Relaxed structures from a DFT study of interstitial H near the interface of Si2N2O on Si(001)

They can include metastable forms and reference structures, such as a clean host or a free molecule. Learned potentials proposed many of the starting structures, and made any amorphous part.

A periodic cell (H9N50O25Si161, charge +1), relaxed in r2SCAN:
245
Lattice="11.5491 0 0 0 11.5491 0 -0.0578 0.2343 28.0609" pbc="T T T"
O 7.361 7.472 0.09
N 11.332 0.211 0.16
H 1.492 4.883 0.21
N 3.502 3.331 0.407
Si 9.507 3.912 0.718
Si 6.547 11.472 0.664
Si 1.386 0.262 0.868
Si 5.14 3.707 0.936
Si 5.898 7.624 0.852
Si 1.369 7.722 0.895
Si 9.705 0.077 0.976
Si 10.485 7.788 0.99
Si 2.243 3.888 1.442
Si 1.915 9.758 2.033
Si 5.83 1.796 2.101
Si 9.637 5.86 2.085
Si 5.975 9.634 2.089
Si 9.533 2.047 2.234
Si 5.607 5.715 2.195
Si 9.766 9.659 2.247
Si 1.948 5.978 2.432
Si 1.651 1.927 2.48
Si 3.916 9.748 3.372
Si 3.843 1.912 3.503
Si 7.662 5.807 3.455
Si 7.637 1.984 3.59
Si 11.475 5.762 3.62
Si 7.795 9.605 3.565
Si 0.102 9.733 3.61
Si 3.87 5.933 3.726
Si 11.327 2.024 3.775
Si 3.85 3.879 4.89
Si 7.686 3.928 4.899
Si 7.697 7.699 4.916
Si -0.003 7.762 4.926
Si 3.886 7.907 4.935
Si 3.836 11.575 4.894
Si 7.708 11.57 4.905
Si 11.51 0.049 5.025
Si 11.487 3.936 5.066
Si 1.93 0.064 6.3
Si 5.772 0.055 6.257
Si 1.94 3.886 6.282
Si 5.765 3.928 6.26
Si 9.549 3.925 6.347
Si 9.614 7.742 6.303
Si 1.937 7.781 6.279
Si 5.789 7.8 6.311
Si 9.578 11.579 6.343
Si 5.775 2 7.614
Si 1.952 5.823 7.617
Si 5.748 5.836 7.642
Si 1.934 1.988 7.658
Si 9.591 1.983 7.67
Si 9.598 5.833 7.694
Si 1.909 9.693 7.662
Si 5.776 9.721 7.67
Si 9.583 9.665 7.694
Si -0.009 1.994 8.998
Si 3.86 2.017 8.996
Si 7.669 1.999 9.019
Si 0.023 5.795 8.984
Si 3.836 5.812 9.017
Si 7.662 5.829 9.031
Si -0.009 9.687 9.024
Si 3.842 9.711 9.023
Si 7.668 9.717 9.063
Si 0.017 7.717 10.322
Si 3.838 7.75 10.333
Si -0.006 0.089 10.366
Si 3.85 0.122 10.369
Si 7.673 0.115 10.413
Si 0.007 3.894 10.398
Si 3.83 3.899 10.418
Si 7.674 3.897 10.414
Si 7.654 7.759 10.361
Si 9.625 7.726 11.634
Si 9.627 0.105 11.729
Si 1.925 0.162 11.722
Si 5.732 7.72 11.71
Si 1.929 7.756 11.693
Si 5.74 0.126 11.775
Si 1.907 3.895 11.814
Si 5.747 3.878 11.791
Si 9.625 3.89 11.762
Si 1.918 9.74 12.95
Si 9.637 9.653 12.944
Si 5.708 9.673 12.984
Si 5.76 5.811 13.115
Si 1.934 5.869 13.112
Si 9.587 5.858 13.055
Si 9.67 1.98 13.177
Si 1.902 1.995 13.26
Si 5.734 2.009 13.255
Si 7.681 9.541 14.201
Si 3.786 9.698 14.332
Si 0.011 9.825 14.273
Si 11.504 5.992 14.383
Si 7.747 1.939 14.525
Si 3.864 5.8 14.505
Si 7.691 5.774 14.467
Si -0.02 2.041 14.688
Si 3.802 1.987 14.704
Si 7.674 11.368 15.587
Si 7.611 7.748 15.727
Si 3.791 7.804 15.711
Si -0.009 7.998 15.66
Si 0.012 4.191 15.842
Si 7.836 3.887 15.901
Si 3.812 11.443 15.9
Si 11.45 11.494 15.933
Si 3.819 4.004 16.082
Si 9.569 8.221 16.9
Si 5.86 10.693 16.887
Si 1.869 7.87 17.07
Si 5.662 8.179 17.053
Si 5.909 3.673 17.218
Si 1.841 11.105 17.24
Si 9.379 11.12 17.16
Si 9.751 4.417 17.319
Si 1.81 4.649 17.315
O 9.302 1.009 17.996
N 1.701 6.309 18.018
N 1.922 9.449 17.968
N 9.112 9.59 18.044
N 6.098 2.198 18.255
H 10.095 3.347 18.279
O 5.33 7.274 18.425
O 1.499 3.51 18.478
Si 9.777 6.582 18.455
N 1.944 0.659 18.587
N 6.321 4.697 18.617
Si 6.167 0.5 18.714
N 8.268 7.155 19.087
Si 1.738 2.203 19.394
Si 5.515 5.982 19.411
Si 8.861 1.461 19.477
Si 6.655 3.268 19.497
Si 8.306 8.851 19.466
N 11.03 7.054 19.635
N 4.869 11.218 19.596
Si 3.328 0.348 19.696
Si 1.124 6.565 19.666
Si 1.665 9.464 19.67
N 7.508 0.483 19.868
N 3.383 2.057 19.945
H 7.928 6.676 19.915
O 6.824 9.389 19.927
N 8.256 3.021 19.959
N 4.119 5.141 19.985
O 0.086 9.67 20.007
N 2.112 7.92 20.331
O 10.128 1.166 20.445
Si 4.13 3.417 20.643
N 2.528 10.638 20.598
Si 10.855 8.417 20.7
Si 5.519 10.018 20.738
O 5.721 3.121 20.837
N 1.349 5.316 20.762
O 6.278 6.477 20.824
N 0.817 2.48 20.916
N 9.236 8.799 20.932
Si 3.007 5.476 21.227
N 4.733 8.597 21.425
Si 7.498 0.346 21.583
Si 10.857 2.068 21.581
Si 8.444 3.274 21.672
Si 1.354 3.896 21.741
O 10.058 3.499 21.783
Si 3.081 8.14 21.796
N 3.067 3.878 21.861
N 6.031 11.143 21.985
H 7.707 4.449 22.113
Si 5.916 7.46 22.092
O -0.009 8.222 22.169
Si 2.429 10.79 22.269
N 8.717 10.987 22.334
N 8.043 1.782 22.484
N 3.053 6.588 22.503
Si 8.685 9.303 22.467
O 3.613 0.201 22.715
N 7.173 8.483 22.738
O 1.083 11.432 22.844
N 2.605 9.271 22.986
Si 5.135 0.332 23.212
N 10.76 1.431 23.213
Si 9.141 0.727 23.398
N 5.181 2.042 23.401
H 6.057 2.548 23.398
N 0.81 4.243 23.392
N 5.385 6.396 23.455
H 6.783 8.831 23.615
Si 11.093 8.088 23.717
Si 0.818 1.094 23.888
O 7.941 6.057 23.855
N 10.512 6.505 23.875
N 9.73 9.131 23.905
N 2.21 2.133 23.981
Si 3.781 5.986 23.966
Si 3.886 2.62 24.307
Si 11.291 5.097 24.32
N 3.503 4.33 24.431
Si 1.901 3.701 24.639
Si 6.523 5.972 24.603
Si 2.192 9.379 24.635
Si 9.21 5.957 24.803
N 0.866 8.238 24.828
N 5.393 11.364 24.816
H 1.783 10.715 24.948
N 8.526 11.578 24.901
N 9.877 4.36 25.001
H 5.215 10.417 25.122
O 6.546 4.473 25.227
Si 9.208 10.041 25.267
N 3.206 6.797 25.383
O 0.575 0.748 25.461
N 0.659 5.551 25.757
Si 1.51 7.001 25.823
O 6.441 7.117 25.768
O 3.428 9.305 25.762
N 4.136 2.101 25.99
Si 5.418 0.98 26.07
O 8.083 9.202 26.109
N 6.868 1.96 26.154
O 8.934 6.702 26.221
N 9.795 1.744 26.336
O 10.424 10.492 26.264
Si 8.259 0.98 26.364
N 1.676 3.295 26.354
Si 9.764 3.436 26.431
Si 10.979 0.477 26.534
Si 6.883 3.63 26.593
Si 7.708 7.713 26.591
Si 3.545 7.934 26.643
Si 0.734 4.47 27.092
Si 2.949 2.437 27.161
N 8.386 3.905 27.356
N 1.976 7.625 27.377
O 5.447 11.656 27.456
O 5.784 4.236 27.578
H 10.044 8.159 27.633
N 10.822 3.98 27.696
O 4.705 8 27.732
O 2.403 1.024 27.794
N 8.146 0.275 27.997

A periodic cell (H9N50O25Si161, net moment 1 μB), relaxed in r2SCAN:
245
Lattice="11.5491 0 0 0 11.5491 0 -0.0578 0.2343 28.0609" pbc="T T T"
O 7.332 7.479 0.083
N 11.34 0.218 0.187
N 3.475 3.275 0.44
Si 9.523 3.961 0.719
Si 6.548 11.485 0.674
Si 5.868 7.628 0.848
Si 1.4 0.224 0.901
Si 1.352 7.671 0.883
Si 9.71 0.095 0.994
Si 5.085 3.682 0.96
Si 10.47 7.791 1.002
Si 2.075 3.723 1.403
Si 1.906 9.7 2.035
Si 5.837 1.79 2.128
Si 9.605 5.878 2.112
Si 5.966 9.632 2.093
Si 9.571 2.071 2.236
Si 5.567 5.707 2.186
Si 9.761 9.665 2.257
Si 1.881 5.848 2.358
Si 1.74 1.807 2.583
Si 3.906 9.71 3.383
Si 7.622 5.803 3.458
Si 3.886 1.826 3.571
Si 7.665 1.979 3.59
Si 11.456 5.752 3.625
Si 7.788 9.598 3.57
Si 0.098 9.711 3.621
Si 3.797 5.883 3.683
Si 11.358 1.985 3.786
Si 3.843 3.842 4.882
Si 7.676 3.92 4.903
Si 7.679 7.689 4.922
Si 11.531 7.741 4.935
Si 3.862 7.85 4.917
Si 3.867 11.509 4.942
Si 7.717 11.561 4.911
Si 11.507 11.571 5.046
Si 11.484 3.913 5.06
Si 1.936 3.867 6.28
Si 5.751 3.907 6.261
Si 9.546 3.908 6.344
Si 9.6 7.725 6.309
Si 1.926 7.763 6.283
Si 5.766 7.771 6.307
Si 1.935 11.587 6.313
Si 5.794 11.562 6.288
Si 9.577 11.553 6.36
Si 5.769 1.979 7.619
Si 1.946 5.803 7.618
Si 5.743 5.813 7.646
Si 1.928 1.97 7.66
Si 9.582 1.967 7.673
Si 9.592 5.813 7.696
Si 9.573 9.641 7.709
Si 1.904 9.671 7.673
Si 5.779 9.682 7.688
Si -0.016 1.98 9.001
Si 3.853 2.003 9
Si 7.662 1.984 9.024
Si 0.017 5.781 8.987
Si 3.829 5.798 9.02
Si 7.657 5.81 9.036
Si -0.016 9.668 9.033
Si 3.838 9.695 9.032
Si 7.664 9.687 9.082
Si 0.011 7.701 10.33
Si 3.833 7.735 10.34
Si 3.842 0.11 10.374
Si 7.663 0.098 10.417
Si 0 3.881 10.402
Si 3.823 3.887 10.422
Si 7.668 3.881 10.42
Si 7.652 7.734 10.376
Si -0.015 11.626 10.369
Si 9.622 7.711 11.645
Si 1.916 0.154 11.727
Si 1.923 7.746 11.699
Si 5.726 7.708 11.718
Si 9.618 11.643 11.733
Si 5.732 0.117 11.78
Si 1.899 3.887 11.819
Si 5.74 3.869 11.797
Si 9.618 3.881 11.768
Si 9.629 9.643 12.949
Si 1.908 9.732 12.955
Si 5.701 9.665 12.988
Si 5.753 5.802 13.123
Si 9.581 5.847 13.065
Si 1.926 5.862 13.119
Si 9.662 1.972 13.182
Si 1.893 1.988 13.265
Si 5.726 2.002 13.26
Si 7.673 9.537 14.206
Si 3.778 9.695 14.335
Si 0.002 9.823 14.279
Si 11.497 5.991 14.392
Si 7.739 1.936 14.531
Si 3.855 5.798 14.511
Si 7.684 5.769 14.475
Si -0.029 2.039 14.695
Si 3.794 1.986 14.709
Si 7.665 11.365 15.592
Si 7.601 7.746 15.733
Si 3.781 7.805 15.716
Si -0.02 7.999 15.669
Si 7.829 3.885 15.909
Si 0.002 4.193 15.85
Si 3.805 11.442 15.902
Si 11.441 11.493 15.938
Si 3.809 4.006 16.086
Si 9.555 8.224 16.909
Si 5.851 10.695 16.894
Si 1.859 7.878 17.076
Si 5.653 8.183 17.058
Si 5.898 3.678 17.221
Si 1.834 11.11 17.243
Si 9.368 11.122 17.166
Si 9.743 4.421 17.33
Si 1.801 4.658 17.319
O 9.29 1.01 18.002
N 1.691 6.318 18.021
N 1.914 9.457 17.974
N 9.098 9.594 18.051
N 6.084 2.201 18.254
H 10.092 3.353 18.291
O 5.321 7.279 18.428
O 1.492 3.514 18.473
Si 9.766 6.59 18.468
N 1.938 0.667 18.583
N 6.311 4.704 18.618
Si 6.155 0.505 18.72
N 8.258 7.165 19.1
Si 1.727 2.21 19.393
Si 5.506 5.989 19.419
Si 8.849 1.464 19.484
Si 6.643 3.271 19.496
Si 8.291 8.863 19.48
N 11.02 7.065 19.64
N 4.854 11.223 19.596
Si 3.316 0.359 19.7
Si 1.117 6.574 19.673
Si 1.655 9.478 19.678
N 7.494 0.489 19.875
N 3.373 2.067 19.943
H 7.917 6.686 19.929
O 6.808 9.401 19.938
N 8.243 3.026 19.954
N 4.114 5.149 19.991
O 0.073 9.682 20.005
N 2.1 7.934 20.333
O 10.115 1.172 20.452
N 2.511 10.657 20.606
Si 4.121 3.423 20.651
Si 10.841 8.431 20.704
O 5.713 3.124 20.836
N 1.347 5.317 20.752
O 6.267 6.495 20.826
Si 5.504 10.034 20.753
N 0.805 2.484 20.901
N 9.224 8.82 20.941
Si 2.998 5.483 21.234
N 4.719 8.613 21.437
Si 7.477 0.365 21.595
Si 10.846 2.083 21.583
Si 8.428 3.286 21.669
Si 1.349 3.891 21.74
O 10.041 3.514 21.765
Si 3.063 8.155 21.804
N 3.062 3.885 21.865
N 6.004 11.174 21.99
H 7.695 4.468 22.099
Si 5.903 7.473 22.1
O -0.027 8.232 22.168
Si 2.405 10.815 22.281
N 8.693 11.007 22.35
N 8.024 1.801 22.487
N 3.042 6.601 22.505
Si 8.675 9.323 22.481
O 3.591 0.217 22.739
N 7.161 8.501 22.742
O 1.069 11.481 22.85
N 2.568 9.289 22.982
Si 5.114 0.374 23.225
N 10.739 1.458 23.216
N 0.771 4.227 23.341
Si 9.129 0.752 23.409
N 5.126 2.084 23.407
H 5.996 2.597 23.438
N 5.375 6.406 23.453
H 6.776 8.838 23.626
Si 11.076 8.09 23.719
Si 0.802 1.143 23.903
O 7.918 6.067 23.855
N 10.483 6.516 23.869
N 9.725 9.154 23.915
N 2.159 2.2 24.006
Si 3.773 6.003 23.973
Si 3.818 2.65 24.329
Si 11.26 5.086 24.262
N 3.467 4.367 24.451
Si 6.506 5.996 24.615
Si 2.151 9.38 24.635
Si 1.835 3.806 24.714
Si 9.189 5.966 24.802
N 0.855 8.205 24.813
N 5.412 11.398 24.815
H 1.676 10.691 24.95
N 8.54 11.615 24.92
N 9.85 4.372 24.982
H 5.258 10.445 25.115
O 6.526 4.513 25.267
Si 9.212 10.072 25.284
N 3.222 6.837 25.381
O 0.557 0.755 25.463
N 0.778 5.432 25.614
O 3.413 9.352 25.735
Si 1.522 6.961 25.793
O 6.428 7.166 25.753
N 4.113 2.1 25.996
Si 5.416 1.01 26.076
O 8.082 9.23 26.117
N 6.869 1.988 26.161
O 8.915 6.721 26.215
O 10.42 10.517 26.289
Si 8.268 1.02 26.387
N 9.808 1.787 26.378
N 1.652 3.258 26.398
Si 9.777 3.49 26.442
Si 10.983 0.505 26.562
Si 6.877 3.651 26.624
Si 7.696 7.74 26.59
Si 3.515 7.992 26.634
Si 2.927 2.412 27.187
Si 0.819 4.509 27.178
N 1.937 7.693 27.331
N 8.384 3.933 27.371
O 5.456 11.677 27.459
O 5.762 4.208 27.614
N 10.808 4.138 27.663
O 4.673 8.043 27.73
H 10.002 8.163 27.652
O 2.404 0.978 27.813
H 1.552 5.528 27.936
N 8.15 0.297 28.012

A periodic cell (H9N50O25Si161, net moment 1 μB), relaxed in r2SCAN:
245
Lattice="11.5491 0 0 0 11.5491 0 -0.0578 0.2343 28.0609" pbc="T T T"
O 7.353 7.492 0.109
N 11.318 0.225 0.172
N 3.495 3.361 0.327
Si 9.478 3.896 0.743
Si 6.539 11.48 0.691
Si 1.369 0.342 0.906
Si 5.1 3.698 0.927
Si 5.913 7.64 0.921
Si 9.692 0.094 1
Si 1.346 7.797 0.972
Si 10.47 7.808 1.008
Si 2.076 4.022 1.159
Si 5.809 1.808 2.103
Si 9.627 5.863 2.082
Si 5.962 9.659 2.126
Si 1.898 9.834 2.067
Si 5.597 5.7 2.196
Si 9.519 2.057 2.263
Si 9.748 9.676 2.267
Si 1.672 2.088 2.425
Si 1.923 5.984 2.377
Si 7.652 5.819 3.45
Si 3.901 9.764 3.394
Si 3.809 1.928 3.491
Si 7.615 1.991 3.596
Si 11.471 5.787 3.606
Si 7.787 9.627 3.591
Si 0.085 9.757 3.634
Si 11.356 2.046 3.747
Si 3.833 5.934 3.697
Si 7.694 0.041 4.926
Si 3.83 0.054 4.896
Si 3.831 3.887 4.88
Si 7.67 3.943 4.901
Si 7.682 7.706 4.927
Si 11.533 7.772 4.934
Si 3.869 7.901 4.928
Si 11.509 0.086 5.027
Si 11.475 3.954 5.053
Si 1.926 0.08 6.306
Si 5.755 0.069 6.27
Si 9.575 0.058 6.346
Si 1.925 3.904 6.28
Si 5.744 3.945 6.257
Si 9.54 3.943 6.342
Si 1.927 7.791 6.283
Si 5.77 7.808 6.313
Si 9.603 7.758 6.309
Si 5.76 2.018 7.616
Si 1.936 5.835 7.62
Si 5.736 5.848 7.643
Si 1.921 2.006 7.659
Si 9.582 2.005 7.674
Si 9.586 5.847 7.694
Si 1.902 9.706 7.66
Si 5.76 9.729 7.671
Si 9.575 9.683 7.688
Si -0.019 2.01 9.004
Si 3.848 2.032 8.999
Si 7.657 2.015 9.02
Si 0.009 5.81 8.99
Si 3.822 5.824 9.02
Si 7.65 5.839 9.032
Si -0.019 9.699 9.023
Si 3.83 9.722 9.028
Si 7.658 9.727 9.058
Si 0.004 7.732 10.329
Si 3.826 7.761 10.338
Si -0.015 0.101 10.369
Si 3.837 0.134 10.37
Si 7.661 0.124 10.411
Si -0.004 3.909 10.405
Si 3.817 3.912 10.424
Si 7.663 3.91 10.42
Si 7.645 7.77 10.364
Si 9.614 7.735 11.641
Si 9.615 0.113 11.728
Si 1.915 0.174 11.725
Si 5.722 7.729 11.712
Si 1.918 7.766 11.698
Si 5.729 0.136 11.772
Si 1.895 3.906 11.818
Si 5.735 3.887 11.794
Si 9.613 3.899 11.766
Si 9.625 9.663 12.949
Si 5.697 9.684 12.985
Si 1.909 9.752 12.954
Si 5.749 5.82 13.119
Si 1.925 5.878 13.118
Si 9.577 5.864 13.062
Si 9.658 1.988 13.178
Si 1.891 2.004 13.263
Si 5.723 2.017 13.255
Si 7.668 9.55 14.207
Si 3.776 9.706 14.34
Si 0.002 9.832 14.278
Si 11.496 5.992 14.392
Si 7.735 1.946 14.53
Si 3.853 5.806 14.514
Si 7.679 5.781 14.475
Si 3.792 1.994 14.709
Si 11.517 2.044 14.692
Si 7.663 11.377 15.595
Si 3.784 7.811 15.719
Si 7.599 7.756 15.732
Si -0.019 8 15.661
Si 0.004 4.187 15.849
Si 7.824 3.892 15.907
Si 3.802 11.453 15.908
Si 11.439 11.5 15.939
Si 3.81 4.007 16.088
Si 9.56 8.228 16.899
Si 5.849 10.699 16.892
Si 1.858 7.874 17.069
Si 5.653 8.188 17.061
Si 5.899 3.674 17.224
Si 1.829 11.118 17.245
Si 9.37 11.126 17.165
Si 9.741 4.418 17.32
Si 1.802 4.646 17.318
O 9.293 1.015 18.008
N 1.694 6.307 18.025
N 1.906 9.456 17.976
N 9.108 9.594 18.058
N 6.087 2.2 18.276
H 10.076 3.363 18.302
Si 9.767 6.582 18.445
O 5.322 7.283 18.443
O 1.495 3.53 18.512
N 1.941 0.681 18.595
N 6.305 4.699 18.631
Si 6.163 0.501 18.72
N 8.264 7.153 19.094
Si 1.73 2.219 19.418
Si 5.507 5.988 19.419
Si 8.853 1.466 19.487
Si 6.641 3.272 19.512
Si 8.306 8.849 19.47
N 11.022 7.051 19.632
N 4.863 11.224 19.611
Si 3.322 0.359 19.696
Si 1.112 6.559 19.663
Si 1.659 9.459 19.671
N 7.504 0.48 19.879
H 7.934 6.671 19.924
O 6.823 9.383 19.94
N 3.371 2.064 19.98
N 8.24 3.021 19.983
N 4.108 5.157 20.009
O 0.087 9.658 20.044
N 2.117 7.91 20.332
O 10.125 1.175 20.453
N 2.517 10.644 20.588
Si 4.117 3.427 20.669
Si 10.848 8.396 20.711
Si 5.518 10.017 20.739
N 1.324 5.331 20.793
O 6.278 6.473 20.836
O 5.709 3.139 20.857
N 9.233 8.785 20.943
N 0.809 2.497 20.952
Si 2.983 5.488 21.234
N 4.735 8.592 21.438
Si 7.501 0.334 21.591
Si 10.845 2.071 21.598
Si 8.431 3.265 21.695
O 10.044 3.497 21.809
Si 1.329 3.918 21.787
Si 3.082 8.136 21.787
N 3.05 3.9 21.884
N 6.038 11.121 21.993
H 7.691 4.435 22.147
Si 5.927 7.461 22.097
O -0.017 8.166 22.177
Si 2.414 10.79 22.253
N 8.723 10.977 22.339
N 8.037 1.767 22.5
N 3.042 6.593 22.536
Si 8.696 9.294 22.479
O 3.613 11.72 22.716
N 7.182 8.47 22.757
N 2.571 9.265 22.948
O 1.07 11.388 22.875
Si 5.136 0.303 23.215
N 10.753 1.416 23.221
Si 9.132 0.712 23.417
N 5.17 2.015 23.378
H 6.054 2.504 23.439
N 0.815 4.28 23.463
N 5.391 6.381 23.465
H 6.806 8.797 23.649
Si 11.099 8.06 23.729
Si 0.797 1.062 23.9
N 2.199 2.094 23.95
Si 3.808 5.901 23.917
O 7.952 6.061 23.875
N 9.752 9.124 23.913
N 10.535 6.495 23.963
Si 3.879 2.558 24.305
N 3.508 4.28 24.441
Si 11.319 5.103 24.464
Si 1.889 3.63 24.645
Si 6.535 5.957 24.622
Si 2.217 9.351 24.595
Si 9.208 5.933 24.843
N 0.923 8.196 24.819
N 5.391 11.342 24.818
N 8.508 11.552 24.905
N 9.875 4.346 25.033
H 1.886 10.678 25.036
H 5.337 10.377 25.109
O 6.541 4.453 25.219
Si 9.204 10.026 25.28
O 0.572 0.689 25.462
N 3.252 6.566 25.58
O 3.539 9.069 25.562
O 6.421 7.093 25.79
N 4.114 2.053 25.971
N 0.608 5.582 25.954
Si 1.405 7.034 25.964
Si 5.411 0.952 26.085
N 6.849 1.94 26.144
H 3.337 5.684 26.1
O 8.065 9.173 26.085
N 9.786 1.723 26.306
N 1.628 3.276 26.318
O 8.904 6.672 26.257
O 10.414 10.475 26.278
Si 8.248 0.967 26.375
Si 9.749 3.414 26.459
Si 10.97 0.466 26.553
Si 6.865 3.608 26.603
Si 7.691 7.698 26.617
Si 3.56 7.942 26.721
Si 2.929 2.441 27.147
Si 0.77 4.41 27.294
N 8.357 3.868 27.366
N 1.99 7.736 27.413
O 5.446 11.628 27.463
O 5.758 4.234 27.561
H 10.032 8.193 27.648
N 10.773 3.94 27.713
O 2.377 1.029 27.779
O 4.723 8.051 27.773
N 8.137 0.278 28.002

A periodic cell (H9N50O25Si161, charge -1), relaxed in r2SCAN:
245
Lattice="11.5491 0 0 0 11.5491 0 -0.0578 0.2343 28.0609" pbc="T T T"
O 7.33 7.575 0.085
N 11.252 0.147 0.177
N 2.561 2.605 0.591
Si 6.505 0.013 0.731
Si 2.716 4.372 0.671
Si 9.474 3.949 0.763
Si 1.34 11.499 0.793
Si 1.343 7.617 0.91
Si 5.889 7.707 0.892
Si 9.647 0.084 0.997
Si 10.479 7.792 1.003
Si 5.154 3.887 1.249
Si 1.901 9.591 2.05
Si 2.081 1.771 2.062
Si 9.67 5.88 2.132
Si 5.966 9.702 2.131
Si 5.945 1.886 2.186
Si 9.617 2.072 2.234
Si 1.996 5.84 2.309
Si 5.816 5.851 2.299
Si 9.757 9.662 2.266
Si 0.113 2.091 3.439
Si 3.913 9.729 3.396
Si 3.963 1.87 3.5
Si 7.764 1.999 3.634
Si 0.019 5.745 3.571
Si 7.78 5.909 3.565
Si 7.806 9.628 3.598
Si 0.115 9.716 3.613
Si 3.909 5.919 3.654
Si 3.919 3.87 4.837
Si 7.788 0.044 4.933
Si 0.103 0.148 4.872
Si 7.759 3.957 4.919
Si 0.052 7.736 4.911
Si 3.914 7.861 4.919
Si 3.897 11.566 4.905
Si 0.047 3.88 4.953
Si 7.771 7.76 5.004
Si 2.01 3.886 6.237
Si 5.811 3.928 6.245
Si 1.986 0.07 6.278
Si 9.721 0.076 6.269
Si 9.664 3.906 6.291
Si 1.98 7.781 6.277
Si 5.815 7.8 6.319
Si 9.705 7.765 6.333
Si 5.833 11.595 6.263
Si 1.982 1.997 7.634
Si 5.816 2.002 7.606
Si 9.658 1.99 7.647
Si 1.993 5.811 7.598
Si 5.79 5.829 7.637
Si 1.951 9.702 7.649
Si 9.674 5.815 7.664
Si 5.824 9.721 7.676
Si 9.699 9.715 7.666
Si 0.043 2 8.991
Si 3.898 2.018 8.988
Si 7.721 1.997 8.994
Si 0.074 5.793 8.982
Si 3.871 5.809 9.008
Si 7.722 5.814 9.002
Si 0.056 9.7 9.041
Si 3.881 9.721 9.019
Si 7.748 9.728 9.025
Si 0.055 7.717 10.321
Si 3.866 7.751 10.322
Si 7.714 7.76 10.326
Si 0.036 0.102 10.373
Si 3.876 0.127 10.369
Si 7.713 0.115 10.396
Si 0.041 3.894 10.399
Si 3.857 3.899 10.414
Si 7.711 3.892 10.401
Si 9.659 7.721 11.633
Si 9.656 0.105 11.727
Si 1.956 0.167 11.735
Si 5.775 7.722 11.678
Si 1.96 7.757 11.695
Si 5.773 0.124 11.763
Si 1.933 3.895 11.819
Si 5.777 3.876 11.782
Si 9.653 3.887 11.762
Si 9.652 9.651 12.944
Si 1.929 9.74 12.958
Si 5.725 9.667 12.97
Si 5.783 5.816 13.101
Si 1.949 5.871 13.116
Si 9.603 5.854 13.058
Si 9.683 1.978 13.182
Si 1.917 1.997 13.271
Si 5.751 2.007 13.25
Si 7.688 9.532 14.198
Si 3.8 9.693 14.332
Si 0.017 9.825 14.285
Si 11.515 5.992 14.393
Si 7.755 1.934 14.531
Si 3.88 5.805 14.499
Si 7.701 5.768 14.47
Si -0.012 2.04 14.7
Si 3.815 1.983 14.709
Si 7.66 11.356 15.586
Si 7.601 7.742 15.732
Si 3.782 7.801 15.719
Si -0.021 7.999 15.675
Si 7.824 3.88 15.915
Si 0.002 4.193 15.856
Si 3.806 11.434 15.908
Si 11.438 11.492 15.95
Si 3.812 4.01 16.075
Si 9.548 8.222 16.916
Si 5.849 10.679 16.896
Si 1.855 7.867 17.085
Si 5.649 8.164 17.067
Si 5.882 3.666 17.224
Si 9.35 11.115 17.169
Si 9.735 4.418 17.334
Si 1.8 4.647 17.325
Si 1.828 11.096 17.259
O 9.233 1.003 17.998
N 1.68 6.308 18.029
N 1.906 9.442 17.991
N 9.08 9.591 18.06
N 6.04 2.184 18.258
H 10.082 3.349 18.297
O 5.304 7.258 18.437
O 1.505 3.493 18.473
Si 9.748 6.586 18.475
N 1.919 0.645 18.606
N 6.277 4.685 18.628
Si 6.119 0.484 18.726
N 8.236 7.16 19.101
Si 1.708 2.194 19.412
Si 5.473 5.967 19.434
Si 8.799 1.448 19.486
Si 6.596 3.249 19.505
Si 8.271 8.856 19.491
N 10.999 7.056 19.647
N 4.828 11.193 19.603
Si 3.292 0.332 19.726
Si 1.093 6.56 19.68
Si 1.643 9.454 19.697
N 7.446 0.475 19.885
H 7.881 6.678 19.921
N 3.345 2.037 19.98
N 8.199 3.01 19.95
N 4.081 5.124 20.008
O 6.788 9.384 19.966
O 0.063 9.659 20.03
N 2.082 7.907 20.349
O 10.077 1.154 20.431
N 2.503 10.623 20.63
Si 4.082 3.399 20.682
Si 10.823 8.412 20.729
N 1.308 5.3 20.755
O 6.242 6.462 20.84
Si 5.471 10.005 20.778
N 0.76 2.48 20.898
O 5.676 3.101 20.853
N 9.206 8.811 20.947
Si 2.958 5.46 21.244
N 4.698 8.572 21.455
Si 7.418 0.352 21.606
Si 10.798 2.07 21.563
Si 8.382 3.275 21.666
O 9.994 3.499 21.747
Si 1.29 3.886 21.761
Si 3.042 8.117 21.829
N 3.008 3.867 21.878
N 5.95 11.154 22.019
H 7.655 4.462 22.093
Si 5.874 7.423 22.131
O 11.488 8.193 22.196
Si 2.372 10.768 22.308
N 8.635 10.99 22.348
N 7.972 1.792 22.481
N 3.006 6.562 22.521
Si 8.641 9.304 22.485
N 7.146 8.442 22.764
O 1.002 11.41 22.817
O 3.549 11.714 22.798
N 2.55 9.243 23.005
N 10.683 1.433 23.179
Si 5.072 0.33 23.288
Si 9.074 0.742 23.402
N 0.695 4.236 23.36
N 5.065 2.045 23.466
H 5.93 2.563 23.535
N 5.33 6.343 23.477
H 6.808 8.716 23.688
Si 11.044 8.084 23.757
Si 0.722 1.073 23.865
N 2.081 2.129 23.946
O 7.854 5.99 23.92
N 10.44 6.514 23.934
N 9.693 9.159 23.912
Si 3.715 5.944 24.001
Si 3.729 2.583 24.369
Si 11.23 5.093 24.356
N 3.372 4.301 24.476
Si 1.737 3.705 24.68
Si 6.437 5.95 24.676
Si 2.158 9.35 24.669
N 0.829 8.207 24.849
Si 9.141 5.948 24.852
H 1.748 10.697 24.935
N 5.366 11.369 24.886
N 8.474 11.626 24.91
N 9.812 4.368 25.044
H 5.217 10.413 25.184
Si 9.13 10.072 25.265
O 0.409 0.636 25.39
O 6.398 4.503 25.387
N 3.189 6.817 25.384
N 0.729 5.442 25.717
Si 1.491 6.948 25.835
O 6.357 7.152 25.782
O 3.405 9.303 25.781
N 3.917 1.998 26.039
O 7.962 9.232 26.034
Si 5.296 0.989 26.155
N 6.755 1.974 26.21
O 8.854 6.741 26.24
N 1.387 3.107 26.276
O 10.302 10.476 26.313
Si 8.177 1.019 26.397
N 9.725 1.77 26.393
Si 9.717 3.474 26.499
Si 10.884 0.463 26.553
Si 7.631 7.758 26.586
Si 6.757 3.627 26.744
Si 3.508 7.934 26.679
Si 2.526 2.067 27.081
Si 0.813 4.442 27.251
N 8.305 3.927 27.422
N 1.927 7.642 27.363
O 2.17 0.507 27.491
O 5.357 11.695 27.558
O 5.579 4.061 27.726
N 10.763 4.079 27.721
H 3.455 5.368 27.709
H 10.003 8.156 27.655
O 4.653 8.017 27.795
N 8.085 0.292 28.021
